When He<sub>i</sub> in YHf<sub>3</sub>N<sub>5</sub> in Cm, no. 8 is calculated with DFT-r2SCAN, the net cell magnetic moment change ΔM for one added He atom is 0.00 Bohr magnetons.

We ran DFT-r2SCAN on He<sub>i</sub> in Al<sub>3</sub>(CN<sub>2</sub>)<sub>3</sub>N in R3, no. 146 and found that its net cell magnetic moment change ΔM for one added He atom is 0.00 Bohr magnetons.

We ran DFT-r2SCAN on He<sub>i</sub> in Mg<sub>4</sub>Ir<sub>6</sub>PtAs<sub>6</sub> in Im-3m, no. 229 and found that its net cell magnetic moment change ΔM for one added He atom is 0.00 Bohr magnetons.

When He<sub>i</sub> in Lu<sub>3</sub>SiC in Cmcm, no. 63 is calculated with DFT-r2SCAN, the net cell magnetic moment change ΔM for one added He atom is -0.50 Bohr magnetons.

When interstitial He in Zn3GaO4 in I-42m is calculated with DFT-r2SCAN, the net cell magnetic moment change ΔM for one added He atom is 0.00 Bohr magnetons.

When He<sub>i</sub> in Lu<sub>2</sub>Re<sub>3</sub>Al in P6<sub>3</sub>/mmc, no. 194 is calculated with DFT-r2SCAN, the net cell magnetic moment change ΔM for one added He atom is 0.00 Bohr magnetons.

We ran DFT-r2SCAN on interstitial He in Hf2Ta4Rh7Sb7 in P1 and found that its net cell magnetic moment change ΔM for one added He atom is 0.00 Bohr magnetons.

We ran DFT-r2SCAN on He<sub>i</sub> in Hf<sub>5</sub>TiO<sub>12</sub> in P1, no. 1 and found that its net cell magnetic moment change ΔM for one added He atom is 0.00 Bohr magnetons.

When interstitial He in ScCu4As2 in P42/mnm is calculated with DFT-r2SCAN, the net cell magnetic moment change ΔM for one added He atom is 0.00 Bohr magnetons.

When He<sub>i</sub> in Sc<sub>4</sub>Zr<sub>2</sub>Nb<sub>4</sub>GeC<sub>8</sub> in P2/m, no. 10 is calculated with DFT-r2SCAN, the net cell magnetic moment change ΔM for one added He atom is 0.85 Bohr magnetons.

When interstitial He in ZrPtGe in Pnma is calculated with DFT-r2SCAN, the net cell magnetic moment change ΔM for one added He atom is 0.00 Bohr magnetons.

We ran DFT-r2SCAN on He<sub>i</sub> in Pd<sub>8</sub>Al<sub>11</sub> in P3m1, no. 156 and found that its net cell magnetic moment change ΔM for one added He atom is 0.00 Bohr magnetons.

When He<sub>i</sub> in Rb<sub>2</sub>HfO<sub>3</sub> in Cmcm, no. 63 is calculated with DFT-r2SCAN, the net cell magnetic moment change ΔM for one added He atom is 0.00 Bohr magnetons.